First-principles data

* H-containing amorphous SiBCN (8 at.% H, simulated as Si28B24N54C8H10), reaction Si-N + H2O → Si-OH + H-N of one molecule with one Si-N bond, at one 1.74 Å bond picked as typical, with the attacked Si bonded to 4 N, and the leaving N to 1 B and 2 Si at angles of 116° and 121° to the bond, in the product: r²SCAN+rVV10 (remark: the glass is a bond-switching model; other bonds change too; the attacked bond doesn't fully break) internuclear distance r between the attacked silicon and the leaving nitrogen 1.96 Å, distance between the attacked Si and the O of the molecule 1.70 Å, distance between the O of the molecule and the transferred H 3.46 Å, leaving N–transferred H separation 1.07 Å
* amorphous Si4O5N2, reaction Si-N + H2O → Si-OH + H-N of one molecule with one Si-N bond, at one 1.75 Å bond picked for a low transition state, with the attacked Si bonded to 2 O and 2 N, and the leaving N to 3 Si at angles of 115° and 129° to the bond, with the molecule beside it, before it reacts: r²SCAN+rVV10 (remark: a learned potential made the glass) internuclear distance r between the attacked silicon and the leaving nitrogen 1.79 Å, distance between the attacked Si and the O of the molecule 2.05 Å, distance between the O of the molecule and the transferred H 0.97 Å, leaving N–transferred H separation 2.39 Å
* Si36N22C28H54 model of a-SiCN:H at 39 at% H, reaction Si-N + H2 → Si-H + H-N of one molecule with one Si-N bond, at one 1.73 Å bond picked as typical, with the attacked Si bonded to 2 N and 2 C, and the leaving N to 1 H and 2 Si at angles of 121° and 123° to the bond, with the molecule beside it, before it reacts: r²SCAN+rVV10 (remark: the glass is a bond-switching model) internuclear distance r between the attacked silicon and the leaving nitrogen 1.73 Å, distance of the molecule's attacking hydrogen atom from the attacked silicon atom 3.25 Å, distance d(H–H) between the molecule's attacking atom and the atom being transferred 0.75 Å, leaving N–transferred H separation 3.17 Å
* a-Hf2Si2O5N2, reaction Si-N + H2O → Si-OH + H-N of one molecule with one Si-N bond, at one 1.78 Å bond picked for a low transition state and for a low product, with the attacked Si bonded to 3 O and 1 N, and the leaving N to 3 Si at angles of 116° and 120° to the bond, in the product: r²SCAN+rVV10 (remark: a learned potential made the glass) internuclear distance r between the attacked silicon and the leaving nitrogen 3.36 Å, distance between the attacked Si and the O of the molecule 1.61 Å, distance between the O of the molecule and the transferred H 2.09 Å, leaving N–transferred H separation 1.02 Å
* a-Si3N4, reaction Si-N + H2S → Si-SH + H-N of one molecule with one Si-N bond, at one 1.82 Å bond picked for a low transition state, with the attacked Si bonded to 4 N, and the leaving N to 3 Si at angles of 90° and 134° to the bond, with the molecule beside it, before it reacts: r²SCAN+rVV10 (remark: a learned potential made the glass; other bonds change too; the molecule is no longer intact at the start) internuclear distance r between the attacked silicon and the leaving nitrogen 3.24 Å, distance between the attacked Si and the S of the molecule 2.54 Å, distance between the S of the molecule and the transferred H 1.35 Å, leaving N–transferred H separation 2.65 Å
* Si46N32C26H28 model of a-SiCN:H at 21 at% H, reaction Si-N + H2O → Si-OH + H-N of one molecule with one Si-N bond, at one 1.81 Å bond picked as typical, with the attacked Si bonded to 3 N and 1 C, and the leaving N to 3 Si at angles of 113° and 121° to the bond, in the product: r²SCAN+rVV10 (remark: the glass is a bond-switching model; other bonds change too) internuclear distance r between the attacked silicon and the leaving nitrogen 2.67 Å, distance between the attacked Si and the O of the molecule 1.71 Å, distance between the O of the molecule and the transferred H 1.98 Å, leaving N–transferred H separation 1.02 Å
* amorphous SiOCN with 11% H (modelled as Si40O40N18C10H14), reaction Si-N + H2O → Si-OH + H-N of one molecule with one Si-N bond, at one 1.73 Å bond picked for a low transition state, with the attacked Si bonded to 2 O, 1 N and 1 C, and the leaving N to 3 Si at angles of 107° and 135° to the bond, at the transition state: r²SCAN+rVV10 (remark: the glass is a bond-switching model; the attacked bond doesn't fully break) internuclear distance r between the attacked silicon and the leaving nitrogen 1.89 Å, distance between the attacked Si and the O of the molecule 1.90 Å, distance between the O of the molecule and the transferred H 1.87 Å, leaving N–transferred H separation 1.03 Å
* a-Si2N2O, reaction Si-N + H2O → Si-OH + H-N of one molecule with one Si-N bond, at one 1.75 Å bond picked as typical, with the attacked Si bonded to 1 O and 3 N, and the leaving N to 3 Si at angles of 87° and 134° to the bond, with the molecule beside it, before it reacts: r²SCAN+rVV10 (remark: a learned potential made the glass; other bonds change too) internuclear distance r between the attacked silicon and the leaving nitrogen 1.75 Å, distance between the attacked Si and the O of the molecule 4.13 Å, distance between the O of the molecule and the transferred H 1.09 Å, leaving N–transferred H separation 4.34 Å
* amorphous SiN:H containing 20 at.% hydrogen (modeled as Si44N62H26), reaction Si-N + NH3 → Si-NH2 + H-N of one molecule with one Si-N bond, at one 1.75 Å bond picked as typical, with the attacked Si bonded to 4 N, and the leaving N to 3 Si at angles of 116° and 125° to the bond, with the molecule beside it, before it reacts: r²SCAN+rVV10 (remark: the glass is a bond-switching model) internuclear distance r between the attacked silicon and the leaving nitrogen 1.75 Å, distance between the attacked Si and the N of the molecule 4.20 Å, distance between the N of the molecule and the transferred H 1.02 Å, leaving N–transferred H separation 4.91 Å
* Si-rich a-SiN:H with 13 at.% H (Si52N56H16 model), reaction Si-N + NH3 → Si-NH2 + H-N of one molecule with one Si-N bond, at one 1.75 Å bond picked for a low transition state, with the attacked Si bonded to 3 N and 1 Si, and the leaving N to 1 H and 2 Si at angles of 109° and 123° to the bond, with the molecule beside it, before it reacts: r²SCAN+rVV10 (remark: the glass is a bond-switching model) internuclear distance r between the attacked silicon and the leaving nitrogen 1.78 Å, distance between the attacked Si and the N of the molecule 2.00 Å, distance between the N of the molecule and the transferred H 1.02 Å, leaving N–transferred H separation 2.74 Å